Calculated properties

formula	system	method	defect formation enthalpy with the Fermi energy at midgap [eV]
alpha-germanium(II) selenide	F substituting for Se, growth conditions giving the lowest defect formation energy	r2SCAN+rVV10 with HSE06 band edges	1.43